Calculated properties

compound & symmetry & functional & volume [Å3/atom] \\
\hline
Hf3TiC2As2 & P3m1 & r2SCAN meta-GGA & 15.2 \\
RbPaNb$_{2}$O$_{8}$ & P$\bar{3}$m1 & r2SCAN meta-GGA & 20.5 \\